| Formula | Symmetry | Case | Functional | Calculated electronic band gap [eV] | measured |
|---|---|---|---|---|---|
| Cu2ZnSnS4 (copper zinc tin sulfide) | I-4 | - | HSE12s | 1.74 | - |
| CsF4MgTl | I4mm | - | HSE06 hybrid DFT | 5.53 | - |
| chalcopyrite In0.5Ga0.5P | I-42d | - | r2SCANh | 2.07 | In0.5Ga0.5P (alloy, F-43m): band gap 1.9 eV (298 K, direct, disordered, lattice-matched to GaAs, spectroscopic ellipsometry) |
| GaN (gallium(III) nitride) | P4_2/mnm | - | GLLB-SC | 3.23 | GaN (wurtzite, P63mc): band gap 3.5 eV (300 K) |
| CuIr | I4_1/amd | on the lattice of IrRh | HSE03 | 0.00 | - |
| CNb2Si | Pmm2 | on the lattice of W2CSi | HSE12+SOC | 0.00 | - |
| Fe3Ni2 | I4/mmm | - | HSE06 hybrid DFT | 0.00 | - |
| SiO2 (silicon dioxide) | C2 | -2.4% biaxial strain in the (010) plane, other dimensions held | HSE06 hybrid DFT | 7.59 | unstrained SiO2 (phase not stated): band gap 9.0 eV (indirect) |